{"formula": "Al2In2N2PAs", "sg": "Pmm2", "case": "+2% biaxial strain in the (100) plane", "xc": "MACE-MPA-0 (machine-learned potential)", "remark": "doubtful: it relaxed to a cell whose proportions differ from the given one's by over 8%", "E_strain [meV per atom]": 5.451, "mean in-plane stress (negative in compression) [GPa]": 2.478}
{"formula": "CaCuTeF", "sg": "#129", "case": "-0.75% biaxial strain in the (001) plane", "xc": "PBEsol+SOC", "E_strain [meV per atom]": 0.628, "mean in-plane stress (negative in compression) [GPa]": -0.742}
{"formula": "MgCN2", "sg": "#166", "case": "+1% biaxial strain in the (11-20) plane", "xc": "r2SCAN meta-GGA", "E_strain [meV per atom]": 1.894, "mean in-plane stress (negative in compression) [GPa]": 2.991}
{"formula": "BSe", "sg": "#166", "case": "-1% biaxial strain in the (0001) plane", "xc": "r²SCAN+D3(BJ)", "E_strain [meV per atom]": 3.043, "mean in-plane stress (negative in compression) [GPa]": -3.027}